Calculated properties

DFT-r2SCAN run on added Mo atom in a-As2Se3, charge q = 0, average of all cells (remark: a learned potential made the glass; a saddle is unconfirmed) finished: Bader charge of molybdenum (Mo) at the saddle point of the diffusion hop = 1.13 e, total magnetic moment at the transition state of migration = 0.0 Bohr magnetons, nearest-neighbor distance of Mo at the transition state of migration = 2.35 Å, host strain energy at the saddle point of the hop = 4.47 eV
r²SCAN on r²SCAN+rVV10 geometries run on fluorinated wurtzite ZnO(10-10), with 11.9 F per nm², Mo atom (bonded to 6 F, and to O of the surface) of intact adsorbed MoF6, coverage 0.75 per nm² (remark: the surface is metastable, as it has a lower form; partly dissociated, with a bond stretched by over 18%; at best metastable, as a reacted form is lower; a bond of the surface opens; less sure, as electrons probably drifted into a level that the hole pulls down) finished: Bader charge of Mo with the core hole (hole charge included) = 2.71 e, screening electrons gained by the adsorbate with the core hole (Bader count, which overstates charge transfer) = 0.73
r²SCAN on r²SCAN+rVV10 geometries run on MgO(111) (hydroxylated, bridging OH: 13.1 nm⁻²), Mo atom (bonded to 2 O and 2 Cl, and to O of the surface) of intact adsorbed MoO2Cl2, adsorbed at an areal density of 1.09/nm² (remark: a bond of the surface opens) finished: net Bader charge of the molybdenum atom in the ground state = 2.54 e
r²SCAN on r²SCAN+rVV10 geometries run on bare Mo(110) surface, surface Mo atom (bonded to H and 10 Mo, and to Si of the adsorbate; level with the adsorbate-free surface's top heavy atom; one of 2 alike) beside reacted SiH3 (split into SiH (on Mo) and 2 × H (on Mo)), adsorbed at an areal density of 0.89/nm² (remark: other products may be lower) finished: net Bader charge of the molybdenum atom in the ground state = 0.15 e, Bader charge of Mo with the core hole (hole charge included) = -0.33 e, range of initial-state Mo 3d5/2 core-level shifts among like atoms (max − min) = 0.23 eV
r²SCAN on r²SCAN+rVV10 geometries run on bare bixbyite In2O3(111), Mo atom (bonded to 2 O and 2 Cl, and to O of the surface) of intact adsorbed MoO2Cl2, coverage 0.56 per nm² (remark: at best metastable, as a reacted form is lower) finished: net Bader charge of the molybdenum atom in the ground state = 2.54 e
DFT-r2SCAN run on RhSi (Pnma), Mo migration by the vacancy mechanism, on Rh's site, paired with a vacancy of Rh, axes b < a < c finished: Q_B(Mo, TS) from Bader charge analysis = 0.31 e, Mo magnetic moment at the saddle point = 0 Bohr magnetons, transition-state relaxation volume = 3.5 Å³, minimum Mo-Si distance at the transition state = 2.44 Å, minimum Mo-Rh distance at the transition state = 2.92 Å
DFT-r2SCAN run on molybdenite (molybdenum(IV) sulfide) (#194), sulfur vacancy neighboring a tantalum substitutional on molybdenum, 2H polytype, at the measured lattice, charge -1, atom: Mo with 5 S at 2.38 to 2.40 Å, 2.4 Å from the defect (remark: the vacancy's electrons may be shared out unevenly) finished: net Bader charge on Mo in the ground state = 1.00 e, shift in the QTAIM atomic charge of Mo from its value in the defect-free crystal = -0.24 e
r²SCAN on r²SCAN+rVV10 geometries run on clean m-ZrO2(001), Mo atom (in ClMoO2; bonded to 2 O and Cl, and to 2 O of the surface) of reacted MoO2Cl2 (split into ClMoO2 (on O and Zr) and Cl (on Zr)), adsorbed at an areal density of 0.93/nm² (remark: the surface is metastable, as it has a lower form; other products may be lower; less sure, as electrons probably drifted into a level that the hole pulls down) finished: Bader charge of Mo with the core hole (hole charge included) = 2.29 e, screening electrons gained by the adsorbate with the core hole (Bader count, which overstates charge transfer) = 0.61
DFT-r2SCAN run on tantalum mononitride (#189), vacancy-mediated migration of molybdenum, substitutional on the Ta site, paired with V_Ta finished: net atomic charge of Mo from Bader analysis, lowest-energy state = 0.83 e, Mo magnetic moment in the lowest-energy configuration = 0 Bohr magnetons, relaxation volume in the lowest-energy state = -5.2 Å³, shortest Mo-N distance in the lowest-energy state = 2.00 Å
DFT-r2SCAN run on an extra Mo atom in hydrogenated amorphous silicon carbonitride (SiCN:H) with 21% H, charge +4, mean over cells' lowest sites (remark: the glass is a bond-switching model; the guest binds to a flaw of the glass in some cells) finished: net atomic charge of Mo from Bader analysis = 1.69 e, total spin magnetic moment = 1 Bohr magnetons
DFT-r2SCAN run on RuSi (Pm-3m), Mo migration by the vacancy mechanism, on Ru's site, paired with a vacancy of Ru finished: Q_B(Mo, TS) from Bader charge analysis = 0.05 e, Mo magnetic moment at the saddle point = 0 Bohr magnetons, transition-state relaxation volume = 4.6 Å³, minimum Mo-Si distance at the transition state = 2.49 Å, minimum Mo-Ru distance at the transition state = 2.94 Å
r²SCAN+rVV10 run on lone molybdenum atom on a free-standing one-layer 1H-MoTe2 membrane with one missing Te atom in the top face, in its adsorbed configuration, reached from the upper face finished: net atomic charge of Mo from Bader analysis = 0.37 e, Hirshfeld magnetic moment of Mo = 0.00 Bohr magnetons, total spin magnetic moment = 0.0 Bohr magnetons, shortest Mo-Mo distance = 2.42 Å, closest Mo–Te distance = 2.76 Å